DFT results

DFT (r2SCAN) run on SbVO4 (001) surface (P2_1/c, No. 14), 5.2 Å thick layer (remark: not the ground state) finished: CBM depth below vacuum = 4.84 eV
HSEsol run on LuAgTe2 (101) surface (P-42_1m, No. 113), 7.7 Å thick layer finished: computed smallest direct gap = 2.135 eV
rVV10 run on W3Mo2S6Se4 (Cm), sheet, 1 layer finished: hole effective mass mh* harmonically averaged over directions = 0.521 mₑ
OFR2 run on HfTi4NbN6 (Pm), Pb substituting for Ti (site 4 of 4), 1 in 8 (remark: doubtful: it includes the strain energy of another functional's geometry) finished: substitution energy E_sub = 7.92 eV